Relaxed structures from a DFT study of interstitial N at the coincidence interface of Al-terminated θ-CuAl2(001) with Ta-terminated WC-type TaN(0001)

They can include metastable forms and reference structures, such as a clean host or a free molecule. Learned potentials proposed many of the starting structures, and made any amorphous part.

A slab (Al62Cu31N46Ta60), relaxed in r2SCAN with the first 48 atoms held:
199
Lattice="6.0007 6.0007 0 -12.0015 6.0007 0 0 0 35.52" pbc="T T F"
N 1.68 2.054 13.746
N -9.531 5.256 13.701
N -1.928 5.659 13.749
N 5.671 6.046 13.747
N -4.745 6.469 13.737
N -7.523 7.259 13.728
N -5.535 9.249 13.729
N -1.137 2.862 13.8
N -3.934 3.651 13.75
N 3.668 4.057 13.757
N -6.737 4.447 13.77
N 0.883 4.844 13.791
N 2.879 6.842 13.792
N 0.071 7.654 13.776
N -2.721 8.462 13.771
Ta -2.366 4.076 15.233
Ta -5.137 4.861 15.187
Ta -7.973 5.676 15.172
Ta -0.339 6.023 15.22
Ta -10.721 6.429 15.155
Ta -3.154 6.846 15.186
Ta 1.687 8.048 15.224
Ta -8.712 8.436 15.191
Ta -3.969 9.682 15.174
Ta -6.727 10.421 15.196
Ta -1.525 1.22 15.271
Ta 0.488 3.234 15.269
Ta 2.478 5.23 15.32
Ta -5.948 7.657 15.251
Ta -1.124 8.832 15.311
Cu -6.841 4.748 17.242
Cu -3.059 8.53 17.239
Cu -9.945 7.494 17.337
Cu -5.804 11.642 17.342
Cu -2.603 2.602 17.419
Cu -0.912 4.29 17.423
Al -4.739 3.614 17.632
Al -9.335 5.018 17.601
Al -1.927 6.425 17.613
Al -4.758 6.456 17.589
Al 0.818 6.852 17.598
Al -8.035 9.699 17.561
Al -7.471 7.071 17.698
Al -5.394 9.16 17.7
Al -0.283 1.967 17.804
Al 1.44 4.119 17.8
Al 3.557 6.237 17.795
Al -1.16 8.836 18.72
Ta -1.534 1.257 6.513
Ta 0.467 3.257 6.513
Ta -2.331 4.054 6.514
Ta -5.13 4.853 6.507
Ta 2.467 5.257 6.514
Ta -7.932 5.655 6.5
Ta -0.331 6.055 6.515
Ta -10.735 6.457 6.503
Ta -3.13 6.854 6.507
Ta -5.932 7.655 6.5
Ta 1.669 8.055 6.515
Ta -8.735 8.458 6.504
Ta -1.129 8.854 6.508
Ta -3.931 9.655 6.5
Ta -6.734 10.458 6.504
N 1.665 2.059 7.98
N -1.133 2.856 7.989
N -3.932 3.654 7.987
N 3.665 4.058 7.981
N -6.732 4.454 7.979
N 0.868 4.856 7.99
N -9.534 5.257 7.973
N -1.931 5.655 7.987
N 5.665 6.058 7.98
N -4.732 6.455 7.978
N 2.867 6.856 7.99
N -7.534 7.257 7.973
N 0.069 7.655 7.988
N -2.731 8.455 7.979
N -5.534 9.258 7.973
Ta -1.528 1.251 9.416
Ta 0.472 3.252 9.415
Ta -2.326 4.049 9.414
Ta -5.126 4.849 9.405
Ta 2.473 5.251 9.417
Ta -7.927 5.65 9.396
Ta -0.326 6.05 9.416
Ta -10.729 6.452 9.398
Ta -3.125 6.85 9.405
Ta -5.927 7.65 9.397
Ta 1.674 8.05 9.416
Ta -8.729 8.452 9.401
Ta -1.125 8.849 9.409
Ta -3.927 9.65 9.396
Ta -6.729 10.452 9.401
N -9.531 5.253 10.846
N 1.668 2.058 10.859
N -1.131 2.853 10.879
N -3.93 3.651 10.87
N 3.667 4.057 10.863
N -6.73 4.449 10.861
N 0.871 4.853 10.88
N -1.928 5.653 10.87
N 5.666 6.056 10.86
N -4.731 6.454 10.858
N 2.87 6.853 10.88
N -7.53 7.255 10.851
N 0.07 7.653 10.875
N -2.726 8.453 10.861
N -5.532 9.254 10.851
Ta -1.529 1.252 12.337
Ta 0.471 3.251 12.336
Ta -2.327 4.05 12.325
Ta -5.129 4.849 12.31
Ta 2.473 5.251 12.34
Ta -7.926 5.648 12.295
Ta -0.324 6.051 12.329
Ta -10.731 6.453 12.293
Ta -3.126 6.852 12.31
Ta -5.928 7.651 12.303
Ta 1.673 8.048 12.329
Ta -8.728 8.453 12.305
Ta -1.126 8.85 12.333
Ta -3.925 9.65 12.295
Ta -6.73 10.452 12.306
Cu -3.766 1.948 19.345
Cu -9.154 8.382 19.335
Cu -6.736 10.833 19.299
Cu -0.305 5.436 19.367
Cu -3.542 7.989 19.442
Cu -6.352 5.25 19.464
Al -2.267 3.931 19.847
Al -10.618 6.296 19.902
Al -1.47 1.149 20.359
Al 0.559 3.17 20.404
Al -8.661 4.363 20.627
Al -5.475 9.127 20.617
Al -5.492 3.155 20.71
Al 3.418 4.252 20.721
Al -4.279 5.959 20.656
Al -7.378 7.207 20.68
Al 1.543 6.113 20.758
Al -1.439 7.205 20.75
Cu -6.407 11.218 21.613
Cu -3.413 2.217 21.693
Cu -9.466 8.083 21.687
Cu -0.542 5.119 21.757
Cu -3.485 8.183 21.814
Cu -6.459 5.188 21.855
Al 0.52 1.195 22.805
Al 3.484 6.107 22.837
Al -1.397 3.088 22.923
Al -4.424 4.199 22.94
Al 1.555 4.157 22.883
Al -2.57 6.119 22.924
Al -7.418 9.126 22.927
Al -4.458 10.225 22.947
Al -8.511 6.075 23.017
Al 0.451 7.2 23.033
Al -1.455 9.165 23.01
Al -5.492 7.231 23.085
Cu -6.481 11.218 24.016
Cu -3.448 2.161 24.091
Cu -9.438 8.089 24.131
Cu -3.478 8.261 24.223
Cu -0.541 5.139 24.253
Cu -6.466 5.157 24.266
Cu -5.789 9.101 24.98
Al 0.583 3.041 25.109
Al -1.484 1.022 25.155
Al -10.33 5.912 25.194
Al -1.482 7.254 25.192
Al -5.454 3.047 25.302
Al -3.379 5.065 25.262
Al 1.649 5.975 25.257
Al 3.666 4.003 25.424
Al -7.377 7.172 25.469
Cu -1.73 3.333 25.615
Al -2.094 9.946 25.672
Al -4.414 7.493 26.288
Cu -3.543 1.981 26.531
Cu -5.579 5.327 26.48
Cu -9.667 7.97 26.61
Cu -6.37 11.227 26.557
Al -0.785 5.202 26.855
Cu -4.185 9.914 26.941
Al -0.266 1.969 27.442
Al 1.672 4.14 27.516
Al 3.567 5.946 27.532
Al -6.465 8.97 27.535
Al -1.381 7.925 27.806
Al -5.004 3.475 28.001
Al -3.23 5.793 28.029
Al -10.566 6.031 28.003
Al 1.041 6.714 27.997
Al -2.307 3.339 28.205
Al -8.274 7.296 28.452
Al -8.296 4.377 28.6
Al -5.765 6.349 28.736
Al -3.878 8.241 28.908
N -7.446 5.863 29.223

A slab (Al62Cu31N46Ta60), relaxed in r2SCAN with the first 48 atoms held:
199
Lattice="6.0007 6.0007 0 -12.0015 6.0007 0 0 0 35.52" pbc="T T F"
N 1.68 2.054 13.746
N -9.531 5.256 13.701
N -1.928 5.659 13.749
N 5.671 6.046 13.747
N -4.745 6.469 13.737
N -7.523 7.259 13.728
N -5.535 9.249 13.729
N -1.137 2.862 13.8
N -3.934 3.651 13.75
N 3.668 4.057 13.757
N -6.737 4.447 13.77
N 0.883 4.844 13.791
N 2.879 6.842 13.792
N 0.071 7.654 13.776
N -2.721 8.462 13.771
Ta -2.366 4.076 15.233
Ta -5.137 4.861 15.187
Ta -7.973 5.676 15.172
Ta -0.339 6.023 15.22
Ta -10.721 6.429 15.155
Ta -3.154 6.846 15.186
Ta 1.687 8.048 15.224
Ta -8.712 8.436 15.191
Ta -3.969 9.682 15.174
Ta -6.727 10.421 15.196
Ta -1.525 1.22 15.271
Ta 0.488 3.234 15.269
Ta 2.478 5.23 15.32
Ta -5.948 7.657 15.251
Ta -1.124 8.832 15.311
Cu -6.841 4.748 17.242
Cu -3.059 8.53 17.239
Cu -9.945 7.494 17.337
Cu -5.804 11.642 17.342
Cu -2.603 2.602 17.419
Cu -0.912 4.29 17.423
Al -4.739 3.614 17.632
Al -9.335 5.018 17.601
Al -1.927 6.425 17.613
Al -4.758 6.456 17.589
Al 0.818 6.852 17.598
Al -8.035 9.699 17.561
Al -7.471 7.071 17.698
Al -5.394 9.16 17.7
Al -0.283 1.967 17.804
Al 1.44 4.119 17.8
Al 3.557 6.237 17.795
Al -1.16 8.836 18.72
Ta -1.534 1.257 6.514
Ta 0.467 3.257 6.513
Ta -2.331 4.054 6.514
Ta -5.13 4.853 6.507
Ta 2.467 5.257 6.514
Ta -7.932 5.655 6.5
Ta -0.33 6.055 6.515
Ta -10.735 6.457 6.503
Ta -3.13 6.854 6.507
Ta -5.932 7.655 6.5
Ta 1.67 8.055 6.515
Ta -8.734 8.458 6.504
Ta -1.129 8.854 6.508
Ta -3.931 9.655 6.5
Ta -6.734 10.458 6.504
N 1.665 2.059 7.98
N -1.133 2.856 7.989
N -3.932 3.654 7.987
N 3.666 4.058 7.981
N -6.732 4.454 7.979
N 0.868 4.856 7.99
N -9.534 5.257 7.973
N -1.931 5.655 7.987
N 5.665 6.058 7.98
N -4.732 6.455 7.978
N 2.867 6.856 7.99
N -7.534 7.257 7.973
N 0.069 7.655 7.988
N -2.731 8.455 7.979
N -5.534 9.257 7.973
Ta -1.528 1.251 9.416
Ta 0.472 3.252 9.416
Ta -2.326 4.049 9.414
Ta -5.126 4.849 9.405
Ta 2.473 5.251 9.417
Ta -7.927 5.65 9.396
Ta -0.326 6.05 9.416
Ta -10.729 6.452 9.399
Ta -3.125 6.85 9.405
Ta -5.927 7.65 9.397
Ta 1.674 8.05 9.416
Ta -8.729 8.452 9.401
Ta -1.125 8.849 9.409
Ta -3.926 9.65 9.396
Ta -6.729 10.452 9.401
N -9.531 5.253 10.846
N 1.668 2.058 10.859
N -1.13 2.853 10.879
N -3.93 3.651 10.87
N 3.667 4.057 10.863
N -6.73 4.449 10.861
N 0.871 4.853 10.88
N -1.928 5.653 10.87
N 5.666 6.056 10.86
N -4.731 6.454 10.858
N 2.871 6.853 10.88
N -7.53 7.255 10.851
N 0.071 7.653 10.875
N -2.726 8.453 10.861
N -5.531 9.254 10.851
Ta -1.528 1.252 12.337
Ta 0.471 3.251 12.337
Ta -2.327 4.05 12.325
Ta -5.129 4.849 12.31
Ta 2.473 5.251 12.34
Ta -7.926 5.649 12.295
Ta -0.324 6.051 12.329
Ta -10.73 6.453 12.293
Ta -3.126 6.852 12.31
Ta -5.928 7.651 12.303
Ta 1.673 8.048 12.33
Ta -8.728 8.453 12.305
Ta -1.126 8.85 12.333
Ta -3.925 9.65 12.295
Ta -6.73 10.452 12.306
Cu -9.135 8.399 19.307
Cu -6.734 10.848 19.305
Cu -3.777 1.976 19.356
Cu -6.32 5.257 19.45
Cu -0.322 5.461 19.373
Cu -3.554 8.008 19.465
Al -2.3 3.97 19.864
Al -10.635 6.303 19.875
Al -1.517 1.163 20.373
Al 0.522 3.19 20.389
Al -5.468 9.163 20.639
Al -2.684 10.327 20.628
Al -5.533 3.138 20.73
Al 3.374 4.303 20.674
Al -4.255 5.964 20.69
Al -7.382 7.202 20.657
Al 1.521 6.146 20.773
Al -1.476 7.212 20.783
Cu -9.532 8.063 21.6
Cu -6.451 11.23 21.64
Cu -3.466 2.225 21.738
Cu -0.554 5.128 21.76
Cu -6.516 5.171 21.828
Cu -3.52 8.166 21.866
Al 0.41 1.26 22.754
Al -7.439 9.139 22.812
Al 1.541 4.201 22.875
Al -4.418 4.253 22.872
Al 3.454 6.194 22.884
Al -1.476 3.171 22.977
Al -8.585 6.046 22.96
Al -2.552 6.119 23.036
Al -5.561 7.228 23.032
Al -1.505 9.097 23.008
Al 0.427 7.178 23.058
Al -4.533 10.168 23.067
Cu -9.499 8.134 23.984
Cu -3.547 2.275 24.142
Cu -6.577 11.278 24.063
Cu -6.412 5.078 24.217
Cu -0.459 5.165 24.281
Cu -3.585 8.188 24.349
Cu -6.011 9.032 24.948
Al 0.519 3.02 25.067
Al 3.499 4.089 25.131
Al -10.527 6.178 25.089
Al -1.589 1.168 25.343
Al -8.531 4.276 25.295
Al -7.572 7.114 25.293
Al 1.636 6.043 25.387
Al -0.061 8.656 25.447
Al -4.151 4.576 25.511
Al -2.047 6.646 25.581
Cu -1.848 3.648 25.694
Al -4.897 7.135 26.224
Cu -3.69 2.177 26.494
Cu -6.382 11.309 26.535
Cu -6.415 5.161 26.613
Cu -9.521 8.028 26.578
Cu -4.428 9.557 26.806
Al -0.31 4.925 27.184
Al 0.141 2.005 27.494
Al 2.38 4.285 27.591
Al -6.883 9.105 27.583
Al -10.259 5.828 27.751
Al -2.952 5.528 27.9
Al -1.107 7.513 27.951
Al -2.159 10.045 27.999
Al -5.093 3.512 28.094
N 4.173 4.617 28.111
Al -7.845 6.745 28.052
Al 4.006 6.436 28.196
Al -2.215 3.077 28.298
Al 1.372 6.758 28.262
Al -3.731 7.984 28.623
Al -5.489 6.027 28.911

A slab (Al62Cu31N46Ta60), relaxed in r2SCAN with the first 48 atoms held:
199
Lattice="6.0007 6.0007 0 -12.0015 6.0007 0 0 0 35.52" pbc="T T F"
N 1.68 2.054 13.746
N -9.531 5.256 13.701
N -1.928 5.659 13.749
N 5.671 6.046 13.747
N -4.745 6.469 13.737
N -7.523 7.259 13.728
N -5.535 9.249 13.729
N -1.137 2.862 13.8
N -3.934 3.651 13.75
N 3.668 4.057 13.757
N -6.737 4.447 13.77
N 0.883 4.844 13.791
N 2.879 6.842 13.792
N 0.071 7.654 13.776
N -2.721 8.462 13.771
Ta -2.366 4.076 15.233
Ta -5.137 4.861 15.187
Ta -7.973 5.676 15.172
Ta -0.339 6.023 15.22
Ta -10.721 6.429 15.155
Ta -3.154 6.846 15.186
Ta 1.687 8.048 15.224
Ta -8.712 8.436 15.191
Ta -3.969 9.682 15.174
Ta -6.727 10.421 15.196
Ta -1.525 1.22 15.271
Ta 0.488 3.234 15.269
Ta 2.478 5.23 15.32
Ta -5.948 7.657 15.251
Ta -1.124 8.832 15.311
Cu -6.841 4.748 17.242
Cu -3.059 8.53 17.239
Cu -9.945 7.494 17.337
Cu -5.804 11.642 17.342
Cu -2.603 2.602 17.419
Cu -0.912 4.29 17.423
Al -4.739 3.614 17.632
Al -9.335 5.018 17.601
Al -1.927 6.425 17.613
Al -4.758 6.456 17.589
Al 0.818 6.852 17.598
Al -8.035 9.699 17.561
Al -7.471 7.071 17.698
Al -5.394 9.16 17.7
Al -0.283 1.967 17.804
Al 1.44 4.119 17.8
Al 3.557 6.237 17.795
Al -1.16 8.836 18.72
Ta -1.534 1.257 6.514
Ta 0.467 3.257 6.513
Ta -2.331 4.054 6.514
Ta -5.13 4.853 6.507
Ta 2.467 5.257 6.514
Ta -7.932 5.655 6.5
Ta -0.331 6.055 6.515
Ta -10.735 6.458 6.503
Ta -3.13 6.854 6.507
Ta -5.932 7.655 6.5
Ta 1.669 8.055 6.515
Ta -8.734 8.458 6.504
Ta -1.129 8.854 6.508
Ta -3.931 9.655 6.5
Ta -6.734 10.458 6.504
N 1.665 2.059 7.98
N -1.133 2.856 7.989
N -3.932 3.654 7.987
N 3.665 4.059 7.981
N -6.732 4.454 7.979
N 0.868 4.856 7.99
N -9.534 5.257 7.973
N -1.931 5.655 7.987
N 5.665 6.059 7.98
N -4.732 6.455 7.978
N 2.867 6.856 7.99
N -7.534 7.258 7.973
N 0.069 7.655 7.988
N -2.731 8.455 7.979
N -5.534 9.258 7.973
Ta -1.528 1.251 9.416
Ta 0.472 3.252 9.416
Ta -2.326 4.05 9.414
Ta -5.126 4.849 9.405
Ta 2.473 5.251 9.417
Ta -7.927 5.65 9.396
Ta -0.326 6.05 9.416
Ta -10.729 6.452 9.399
Ta -3.126 6.85 9.405
Ta -5.927 7.65 9.397
Ta 1.674 8.05 9.416
Ta -8.729 8.453 9.401
Ta -1.125 8.849 9.409
Ta -3.927 9.65 9.396
Ta -6.729 10.452 9.401
N -9.531 5.253 10.846
N 1.667 2.058 10.859
N -1.13 2.853 10.879
N -3.93 3.651 10.87
N 3.667 4.057 10.863
N -6.73 4.449 10.861
N 0.871 4.853 10.88
N -1.928 5.653 10.87
N 5.666 6.056 10.86
N -4.731 6.454 10.858
N 2.87 6.853 10.88
N -7.53 7.255 10.851
N 0.07 7.653 10.875
N -2.726 8.454 10.861
N -5.532 9.254 10.851
Ta -1.529 1.252 12.337
Ta 0.471 3.252 12.337
Ta -2.327 4.05 12.325
Ta -5.129 4.849 12.31
Ta 2.473 5.251 12.34
Ta -7.926 5.649 12.294
Ta -0.324 6.051 12.329
Ta -10.731 6.454 12.293
Ta -3.126 6.853 12.31
Ta -5.928 7.651 12.303
Ta 1.672 8.048 12.329
Ta -8.728 8.453 12.305
Ta -1.126 8.85 12.333
Ta -3.925 9.65 12.295
Ta -6.73 10.452 12.306
Cu -3.779 1.964 19.342
Cu -9.143 8.399 19.333
Cu -6.729 10.841 19.322
Cu -6.265 5.226 19.438
Cu -0.276 5.454 19.357
Cu -3.549 7.917 19.438
Al -2.24 3.929 19.859
Al -10.619 6.295 19.864
Al -1.492 1.124 20.363
Al 0.566 3.179 20.386
Al -7.384 7.172 20.642
Al -5.458 9.123 20.615
Al -2.681 10.289 20.611
Al -4.217 5.869 20.716
Al -5.503 3.118 20.75
Al 3.431 4.258 20.755
Al 1.586 6.111 20.759
Al -1.456 7.172 20.763
Cu -3.413 2.214 21.709
Cu -0.493 5.118 21.739
Cu -9.514 8.052 21.665
Cu -6.379 11.221 21.68
Cu -6.503 5.144 21.791
Cu -3.505 8.117 21.809
Al -7.367 9.087 22.847
Al 0.467 1.232 22.903
Al -1.388 3.136 22.904
Al 1.56 4.163 22.926
Al 3.533 6.152 22.909
Al -4.428 4.213 23.038
Al -8.582 6.04 22.97
Al -2.517 6.057 23.024
Al -5.518 7.152 22.994
Al 0.464 7.216 22.999
Al -1.506 9.089 22.97
Al -4.466 10.145 23.044
Cu -3.459 2.179 24.12
Cu -9.47 8.123 24.076
Cu -6.468 11.251 24.142
Cu -6.507 5.082 24.171
Cu -0.393 5.162 24.256
Cu -3.534 8.093 24.271
Cu -5.826 8.961 24.894
Al 3.565 4.108 25.054
Al -2.5 4.208 25.221
Al 1.775 6.106 25.178
Al -1.468 7.151 25.23
Al -2.612 10.255 25.213
Al -1.391 1.328 25.292
Al -10.54 6.321 25.334
Al -7.455 7.134 25.285
Al -5.544 3.021 25.355
Al 0.618 3.157 25.375
Al -4.529 5.964 25.376
Cu -3.439 2.148 26.574
Cu -6.628 4.997 26.614
Cu 5.306 5.33 26.694
Cu -9.329 8.262 26.688
Cu -4.613 10.229 26.703
Al -3.625 8.028 26.802
Al -0.099 5.368 27.043
Cu -1.314 3.274 27.195
Al -6.709 8.905 27.262
Al 2.976 4.843 27.419
Al -2.744 5.38 27.679
Al -1.048 7.844 27.741
Al -5.009 3.665 27.97
Al -10.652 6.434 28.029
Al -5.24 6.421 28.038
Al -7.904 6.7 28.005
Al -2.549 10.17 27.98
Al -1.412 1.043 28.197
Al 0.899 3.17 28.2
N 1.352 5.033 28.389
Al 1.53 6.931 28.527
Al -2.853 2.931 29.195

A slab (Al62Cu31N45Ta60), relaxed in r2SCAN with the first 48 atoms held:
198
Lattice="6.0007 6.0007 0 -12.0015 6.0007 0 0 0 35.52" pbc="T T F"
N 1.68 2.054 13.746
N -9.531 5.256 13.701
N -1.928 5.659 13.749
N 5.671 6.046 13.747
N -4.745 6.469 13.737
N -7.523 7.259 13.728
N -5.535 9.249 13.729
N -1.137 2.862 13.8
N -3.934 3.651 13.75
N 3.668 4.057 13.757
N -6.737 4.447 13.77
N 0.883 4.844 13.791
N 2.879 6.842 13.792
N 0.071 7.654 13.776
N -2.721 8.462 13.771
Ta -2.366 4.076 15.233
Ta -5.137 4.861 15.187
Ta -7.973 5.676 15.172
Ta -0.339 6.023 15.22
Ta -10.721 6.429 15.155
Ta -3.154 6.846 15.186
Ta 1.687 8.048 15.224
Ta -8.712 8.436 15.191
Ta -3.969 9.682 15.174
Ta -6.727 10.421 15.196
Ta -1.525 1.22 15.271
Ta 0.488 3.234 15.269
Ta 2.478 5.23 15.32
Ta -5.948 7.657 15.251
Ta -1.124 8.832 15.311
Cu -6.841 4.748 17.242
Cu -3.059 8.53 17.239
Cu -9.945 7.494 17.337
Cu -5.804 11.642 17.342
Cu -2.603 2.602 17.419
Cu -0.912 4.29 17.423
Al -4.739 3.614 17.632
Al -9.335 5.018 17.601
Al -1.927 6.425 17.613
Al -4.758 6.456 17.589
Al 0.818 6.852 17.598
Al -8.035 9.699 17.561
Al -7.471 7.071 17.698
Al -5.394 9.16 17.7
Al -0.283 1.967 17.804
Al 1.44 4.119 17.8
Al 3.557 6.237 17.795
Al -1.16 8.836 18.72
Ta -1.534 1.257 6.513
Ta 0.467 3.257 6.513
Ta -2.331 4.054 6.514
Ta -5.13 4.853 6.507
Ta 2.467 5.257 6.514
Ta -7.932 5.655 6.5
Ta -0.331 6.055 6.515
Ta -10.735 6.458 6.503
Ta -3.13 6.854 6.507
Ta -5.932 7.655 6.5
Ta 1.669 8.055 6.515
Ta -8.734 8.458 6.504
Ta -1.129 8.854 6.508
Ta -3.931 9.655 6.5
Ta -6.734 10.458 6.504
N 1.665 2.059 7.98
N -1.133 2.856 7.989
N -3.932 3.654 7.987
N 3.665 4.059 7.981
N -6.732 4.454 7.979
N 0.868 4.856 7.99
N -9.534 5.257 7.972
N -1.931 5.655 7.987
N 5.665 6.059 7.98
N -4.732 6.455 7.978
N 2.867 6.856 7.99
N -7.534 7.258 7.973
N 0.069 7.655 7.988
N -2.731 8.455 7.979
N -5.534 9.258 7.973
Ta -1.528 1.251 9.416
Ta 0.472 3.252 9.416
Ta -2.326 4.05 9.414
Ta -5.126 4.849 9.405
Ta 2.473 5.251 9.417
Ta -7.927 5.65 9.395
Ta -0.326 6.05 9.416
Ta -10.729 6.452 9.398
Ta -3.126 6.85 9.405
Ta -5.927 7.65 9.397
Ta 1.674 8.05 9.416
Ta -8.729 8.452 9.401
Ta -1.125 8.849 9.409
Ta -3.927 9.65 9.396
Ta -6.729 10.452 9.401
N -9.531 5.253 10.846
N 1.667 2.058 10.859
N -1.131 2.853 10.879
N -3.93 3.651 10.87
N 3.667 4.057 10.863
N -6.73 4.449 10.861
N 0.871 4.853 10.88
N -1.928 5.653 10.87
N 5.666 6.056 10.86
N -4.731 6.454 10.858
N 2.87 6.853 10.88
N -7.53 7.255 10.851
N 0.07 7.653 10.875
N -2.726 8.454 10.861
N -5.532 9.254 10.851
Ta -1.529 1.252 12.337
Ta 0.471 3.252 12.337
Ta -2.327 4.05 12.325
Ta -5.129 4.849 12.31
Ta 2.473 5.251 12.34
Ta -7.926 5.649 12.294
Ta -0.324 6.051 12.329
Ta -10.73 6.453 12.293
Ta -3.126 6.853 12.31
Ta -5.928 7.651 12.303
Ta 1.672 8.048 12.329
Ta -8.728 8.453 12.304
Ta -1.126 8.851 12.333
Ta -3.925 9.65 12.295
Ta -6.73 10.452 12.305
Cu -9.15 8.405 19.33
Cu -6.728 10.852 19.323
Cu -3.771 1.961 19.351
Cu -6.261 5.236 19.431
Cu -0.274 5.453 19.361
Cu -3.56 7.918 19.432
Al -2.231 3.92 19.856
Al -10.618 6.299 19.87
Al -1.493 1.128 20.376
Al 0.559 3.183 20.384
Al -7.401 7.176 20.633
Al -5.472 9.135 20.617
Al -2.686 10.295 20.595
Al -5.503 3.12 20.738
Al 3.425 4.27 20.749
Al -4.211 5.861 20.709
Al 1.583 6.115 20.771
Al -1.457 7.177 20.754
Cu -3.428 2.212 21.727
Cu -0.497 5.128 21.743
Cu -9.524 8.067 21.661
Cu -6.399 11.227 21.691
Cu -6.52 5.145 21.772
Cu -3.511 8.129 21.794
Al 0.453 1.24 22.901
Al -1.395 3.139 22.899
Al 1.557 4.182 22.937
Al -8.603 6.051 22.949
Al 3.528 6.159 22.937
Al -7.387 9.108 22.853
Al -4.44 4.215 23.026
Al -2.526 6.059 23.002
Al -5.534 7.157 22.955
Al 0.464 7.221 23.022
Al -1.511 9.084 22.952
Al -4.484 10.157 23.039
Cu -3.469 2.191 24.133
Cu -6.52 5.089 24.14
Cu -9.473 8.148 24.062
Cu -0.39 5.178 24.244
Cu -3.545 8.081 24.239
Cu -6.474 11.253 24.171
Cu -5.833 8.919 24.852
Al 3.535 4.144 25.087
Al -2.456 4.246 25.219
Al -1.504 7.159 25.225
Al -2.628 10.241 25.187
Al -1.426 1.334 25.338
Al 1.738 6.16 25.327
Al -10.547 6.342 25.308
Al -7.475 7.117 25.258
Al -5.593 3.045 25.356
Al 0.596 3.17 25.365
Al -4.546 5.948 25.355
Cu -3.473 2.37 26.54
Cu -6.692 5.008 26.577
Cu -9.352 8.217 26.628
Cu -4.691 10.26 26.605
Cu 5.161 5.271 26.723
Al -3.73 8.055 26.75
Al -0.229 5.346 26.982
Al -6.702 8.85 27.225
Cu -1.349 3.281 27.308
Al 2.777 4.675 27.551
Al -2.865 5.338 27.692
Al -1.169 7.822 27.774
Al -2.618 10.169 27.933
Al -5.174 3.691 28.02
Al -10.742 6.281 28.021
Al -5.313 6.431 28.018
Al -7.974 6.686 27.98
Al -1.673 0.977 28.153
Al 0.844 2.896 28.166
Al 1.443 6.996 28.253
Al -2.991 2.945 29.222
